Computed values

- 4H-silicon carbide (P63mc, No. 186), N in an interstitial position adjacent to N substituting for C, 4H polytype, charge +1, Cs symmetry, local vibrational mode: the 5th highest of 5, in a phonon gap: DFT-r2SCAN (remark: its lab check passed, but had no case like this) harmonic wavenumber 646 1/cm
- hydroxylated α-Al2O3(0001), with 15.3 bridging OH per nm², band of the Si-N stretch of N bonded to two C and Si (one mode per cell) at the reacting site before the step O-H* + O-SiMe2(NMe2)* → (O)2SiMe2* + HNMe2 (earlier: SiMe2(NMe2)2 binds at O-H and loses NMe2 as HNMe2), 1.4 nm² cell: rev-vdW-DF2 (remark: such values missed their lab check in r2SCAN+rVV10; less sure, as it couples to atoms that were held) harmonic wavenumber 598 1/cm
- polar orthorhombic hafnium oxide (Pca21, No. 29), H in an interstitial position adjacent to Zr substituting for Hf, charge -1, C1 symmetry, local vibrational mode: the highest of 3: RPBE at r²SCAN's lattice harmonic wavenumber 1556 1/cm
- bare Ru(0001), band of the skeletal bend at C bonded to two C and four Ru (mixed with the antisymmetric Ru-C stretch of C bonded to two C and four Ru; antisymmetric Ru-C stretch of CH bonded to two C and two Ru; one mode per cell) at the reacting site after the step RuCp2 → C10H9Ru* + H* (RuCp2 dissociates at a C-H bond of a ring), 1.0 nm² cell: rev-vdW-DF2 (remark: such values missed their lab check in r2SCAN+rVV10; the product may have lower forms) harmonic wavenumber 520 1/cm
- H/Si0.5Ge0.5(100)-(2×1) with two H per dimer (one on each atom), band of the Ge-H stretch of GeH bonded to three Si (one mode per cell) at the reacting site before the step Si-H* + Hf(NEtMe)4 → Si-Hf(NEtMe)3* + HNEtMe, 1.2 nm² cell: DFT-PBEsol (remark: one random arrangement of the alloy) harmonic wavenumber 2010 1/cm
- amorphous SiO2 with 4.1 OH/nm², band of the O-H stretch of weakly hydrogen-bonded OH bonded to Hf and Si (one mode per cell) at the reacting site after the step O-H* + O-Hf(OH)3* → (O)2Hf(OH)2* + H2O (earlier: HfCl4 binds at O-H and loses Cl as HCl, then H2O replaces the grafted group's Cl with OH, releasing HCl (three times)), 1.5 nm² cell: r²SCAN+rVV10 (remark: such values missed their lab check in r2SCAN+rVV10; one small patch, and a learned potential made the glass; the product may have lower forms) harmonic wavenumber 3694 1/cm, harmonic frequency with H replaced by D 2688 1/cm
- β-Si3N4(0001) with NH2 and NH coverages of 6.0 and 6.0 nm⁻², band of the torsion of NH2 bonded to Hf (mixed with the wag of NH2 bonded to Hf; rock of NH2 bonded to Hf; one mode per cell) at the reacting site after the step N-Hf(NH2)(NEtMe)2* + NH3 → N-Hf(NH2)2(NEtMe)* + HNEtMe (earlier: Hf(NEtMe)4 binds at N-H and loses NEtMe as HNEtMe, then NH3 replaces the grafted group's NEtMe with NH2, releasing HNEtMe), 1.5 nm² cell: DFT-PBEsol (remark: such values missed their lab check in r2SCAN+rVV10; the product may have lower forms; less sure, as it couples to atoms that were held) harmonic wavenumber 440 1/cm
- amorphous InGaZnO4 with 6.9 OH/nm², band of the N-H stretch of hydrogen-bonded NH bonded to C and Si (one mode per cell) at the reacting site before the step O-H* + O-SiH2(NHtBu)* → (O)2SiH2* + tBuNH2 (earlier: SiH2(NHtBu)2 binds at O-H and loses NHtBu as tBuNH2), 1.2 nm² cell: r²SCAN+rVV10 (remark: such values missed their lab check in r2SCAN+rVV10; one small patch, and a learned potential made the glass) harmonic wavenumber 3323 1/cm, harmonic frequency with H replaced by D 2429 1/cm